DFT results

Task: estimate the harmonic transition-state theory on RPBE//rev-vdW-DF2 result for the reaction SiHCl3* → SiCl3* + H* on Si-terminated TaSi2(10-12) precovered with 7.9 Br per nm² (1.53 nm² cell) (remark: the surface itself rearranges; the layer has a lower arrangement that the search missed; the barrier may be too high, as the path starts above the reactants' lowest state; the layer rearranges into a higher form than its reference, and a lower one may exist; may include a further rebuilding of the surface; may be too fast, as any rise to the separated fragments isn't counted; the reactant is unbound in this method, so this means little).
Answer: lg(k_fwd/s⁻¹) at 200 °C -17.8, lg(k_fwd/s⁻¹) at 300 °C -12.5 and lg(k_fwd/s⁻¹) at 400 °C -8.7

Q: What does harmonic transition-state theory on optB88-vdW//rev-vdW-DF2 give for decomposition of adsorbed CNH2 to adsorbed NH2 and adsorbed atomic carbon on Al/Ru-terminated RuAl(110) (remark: the same calculation in rev-vdW-DF2 missed its lab check on barriers)?
A: The lg(k_fwd/s⁻¹) at 200 °C is 0.5, the lg(k_fwd/s⁻¹) at 300 °C is 2.6, the lg(k_fwd/s⁻¹) at 400 °C is 4.1 and the log10 of the reverse rate constant in s⁻¹ at 300 °C, per site at unit coverages is 3.2.

Q: What does harmonic transition-state theory on rev-vdW-DF2 give for CH3C(CH2)N(ads) → CH3CN(ads) + CH2(ads) on CoSi2(111) (Si termination, Si precoverage 16.1 nm⁻²) (simulation cell of 1.12 nm² in the surface plane) (remark: this method missed its lab check on clean surfaces' barriers)?
A: The lg(k_fwd/s⁻¹) at 200 °C is -6.1, the lg(k_fwd/s⁻¹) at 300 °C is -2.7, the lg(k_fwd/s⁻¹) at 400 °C is -0.4 and the log10 of the reverse rate constant in s⁻¹ at 300 °C, per site at unit coverages is 8.6.

Task: estimate the harmonic transition-state theory on r2SCAN+rVV10//rev-vdW-DF2 result for NH2NH(a) → NH2N(a) + H(a) on the Pt(111) facet (remark: the same calculation in rev-vdW-DF2 missed its lab check on barriers).
Answer: lg(k_fwd/s⁻¹) at 200 °C 0.7, lg(k_fwd/s⁻¹) at 300 °C 3.0, lg(k_fwd/s⁻¹) at 400 °C 4.6 and log10 of the reverse rate constant in s⁻¹ at 300 °C, per site at unit coverages 1.2

Q: What does harmonic transition-state theory on optB88-vdW//rev-vdW-DF2 give for the fragmentation of the Si(CH3)2(OC(CH3)(CHC(CH3)(O))) adsorbate into surface-bound Si(CH3)(OC(CH3)(CHC(CH3)(O))) and CH3 species on the copper (111) surface (remark: the same calculation in rev-vdW-DF2 missed its lab check on barriers)?
A: The lg(k_fwd/s⁻¹) at 200 °C is 0.6, the lg(k_fwd/s⁻¹) at 300 °C is 2.8, the lg(k_fwd/s⁻¹) at 400 °C is 4.4 and the log10 of the reverse rate constant in s⁻¹ at 300 °C, per site at unit coverages is 9.8.

Q: What does harmonic transition-state theory on RPBE//rev-vdW-DF2 give for the reaction SiFCH3* → CH3* + SiF* on Mo/Si-terminated tetragonal MoSi2(110)?
A: The lg(k_fwd/s⁻¹) at 200 °C is 2.9, the lg(k_fwd/s⁻¹) at 300 °C is 4.4, the lg(k_fwd/s⁻¹) at 400 °C is 5.6 and the log10 of the reverse rate constant in s⁻¹ at 300 °C, per site at unit coverages is 10.1.

Task: estimate the harmonic transition-state theory on optB88-vdW//rev-vdW-DF2 result for the reaction Ru(cymene)(chd)* → Ru(cyclo[CH2CHCHCHCHCH])(cymene)* + H* on Ru(10-15) precovered with 11.8 H per nm² (1.69 nm² cell, chd: 1,3-cyclohexadiene, cymene: p-cymene) (remark: the same calculation in rev-vdW-DF2 missed its lab check on clean surfaces' barriers; an adsorbate's ring lies on the surface, and has nearly left its metal; an adsorbed state may be short-lived; it may split as it lands; no saddle, as the path falls straight to the products; may be too fast, as any rise to the separated fragments isn't counted).
Answer: lg(k_fwd/s⁻¹) at 200 °C 11.7, lg(k_fwd/s⁻¹) at 300 °C 11.8 and lg(k_fwd/s⁻¹) at 400 °C 11.9

Task: estimate the harmonic transition-state theory on r2SCAN+rVV10//rev-vdW-DF2 result for the reaction (CH3)3CNH2* → (CH3)3CNH* + H* on Hf/N-terminated HfN(100) (remark: the same calculation in rev-vdW-DF2 missed its lab check on barriers; the barrier may be too low, as DFT didn't follow the whole path).
Answer: lg(k_fwd/s⁻¹) at 200 °C 4.0, lg(k_fwd/s⁻¹) at 300 °C 5.4, lg(k_fwd/s⁻¹) at 400 °C 6.5, log10 of the reverse rate constant in s⁻¹ at 300 °C, per site at unit coverages -2.7 and log10 of the reaction probability per gas-surface collision at 300 °C -0.1

Task: estimate the harmonic transition-state theory on RPBE//rev-vdW-DF2 result for the reaction OH* → H* + O* on Al-terminated D023-ZrAl3(110).
Answer: lg(k_fwd/s⁻¹) at 200 °C 2.9, lg(k_fwd/s⁻¹) at 300 °C 4.7, lg(k_fwd/s⁻¹) at 400 °C 5.9 and log10 of the reverse rate constant in s⁻¹ at 300 °C, per site at unit coverages 1.5

Task: estimate the harmonic transition-state theory on r2SCAN+rVV10//rev-vdW-DF2 result for the reaction BH2OCH(CH2N(CH3)2)(CH3)* → BHOCH(CH2N(CH3)2)(CH3)* + H* on Ni(111) (remark: the same calculation in rev-vdW-DF2 missed its lab check on barriers; a lower, chelated state may have been missed).
Answer: lg(k_fwd/s⁻¹) at 200 °C 13.0, lg(k_fwd/s⁻¹) at 300 °C 13.1 and lg(k_fwd/s⁻¹) at 400 °C 13.1

Task: estimate the harmonic transition-state theory on RPBE//rev-vdW-DF2 result for the reaction HCl* → Cl* + H* on Si-terminated NbSi2(10-12) precovered with 9.1 Cl per nm² (simulation cell of 1.53 nm² in the surface plane) (remark: the surface itself rearranges; the layer rearranges into a lower form than its reference; the layer has a lower arrangement that the search missed; counts from the reactant's rearranged layer; the search may have missed a lower arrangement of the layer; may include a further rebuilding of the surface).
Answer: lg(k_fwd/s⁻¹) at 200 °C -3.5, lg(k_fwd/s⁻¹) at 300 °C -1.0 and lg(k_fwd/s⁻¹) at 400 °C 0.7

Task: estimate the harmonic transition-state theory on rev-vdW-DF2 result for the elementary step CH3CH(CH3)OH* → CH3CH(CH2)OH* + H* on O-covered Mo(110) with 10.7 preadsorbed O atoms per nm² (simulation cell of 1.12 nm² in the surface plane) (remark: this method missed its lab check on clean surfaces' barriers; the layer has a lower arrangement that the search missed; the barrier may be too high, as the path starts above the reactants' lowest state; may be too fast, as any rise to the separated fragments isn't counted).
Answer: lg(k_fwd/s⁻¹) at 200 °C -1.8, lg(k_fwd/s⁻¹) at 300 °C 0.6 and lg(k_fwd/s⁻¹) at 400 °C 2.3

Q: What does harmonic transition-state theory on r2SCAN+rVV10//rev-vdW-DF2 give for scission of surface-bound RhCl(PF3)2 into surface-bound RhCl(PF3) and PF3 on Rh(111) predosed with B to 23.5 atoms/nm² (simulation cell of 1.57 nm² in the surface plane) (remark: the same calculation in rev-vdW-DF2 missed its lab check on clean surfaces' barriers; the surface itself rearranges; a bond is so stretched that an adsorbate may be little more than its pieces; the layer rearranges into a higher form than its reference, and a lower one may exist; it may split as it lands; the layer has a lower arrangement that the search missed; the barrier may be far too high, as the path may not begin at the reactant's lowest pose; the search may have missed a lower arrangement of the layer; the slab's lower magnetic state isn't used; may be too fast, as any rise to the separated fragments isn't counted)?
A: The lg(k_fwd/s⁻¹) at 200 °C is 0.9, the lg(k_fwd/s⁻¹) at 300 °C is 3.1 and the lg(k_fwd/s⁻¹) at 400 °C is 4.7.

Q: What does harmonic transition-state theory on rev-vdW-DF2 give for the reaction Ir(CH2CHCHCH2)(Cp)* → Ir(CH2CHCCH2)(Cp)* + H* on Ir(111) precovered with 7.4 O per nm² (1.61 nm² cell) (remark: this method missed its lab check on clean surfaces' barriers; may be too fast, as any rise to the separated fragments isn't counted)?
A: The lg(k_fwd/s⁻¹) at 200 °C is 9.0, the lg(k_fwd/s⁻¹) at 300 °C is 9.9 and the lg(k_fwd/s⁻¹) at 400 °C is 10.5.

Task: estimate the harmonic transition-state theory on rev-vdW-DF2 result for the reaction TiCpCl* → Ti(Cp)* + Cl* on Si/Ti-terminated C54-TiSi2(131) (axes a < b < c) (remark: this method missed its lab check on barriers).
Answer: lg(k_fwd/s⁻¹) at 200 °C 0.8, lg(k_fwd/s⁻¹) at 300 °C 3.0, lg(k_fwd/s⁻¹) at 400 °C 4.5 and log10 of the reverse rate constant in s⁻¹ at 300 °C, per site at unit coverages 9.3

Q: What does harmonic transition-state theory on RPBE//rev-vdW-DF2 give for the reaction AlH3(N(CH3)3)* → AlH3* + N(CH3)3* on Al-terminated Al3Ti(110) precovered with 15.0 F per nm² (simulation cell of 1.4 nm² in the surface plane) (remark: the surface itself rearranges; the layer rearranges into a lower form than its reference; an adsorbed state may be short-lived; it may split as it lands; counts from the reactant's rearranged layer; may include a further rebuilding of the surface; may be too fast, as any rise to the separated fragments isn't counted)?
A: The lg(k_fwd/s⁻¹) at 200 °C is -4.2, the lg(k_fwd/s⁻¹) at 300 °C is -1.2 and the lg(k_fwd/s⁻¹) at 400 °C is 0.8.